| formula | space group | method | largest local moment [Bohr magnetons] | magnetic polarization J [T] | magnitude of the spin polarisation P at the Fermi energy [%] | min(E$_{non}$-FM) − E$_{FM}$ [meV per magnetic atom] |
|---|---|---|---|---|---|---|
| Ni$_2$Co$_2$CeSi | Cmmm | r2SCAN | 1.02 | 0.00 | 0.0 | -6 |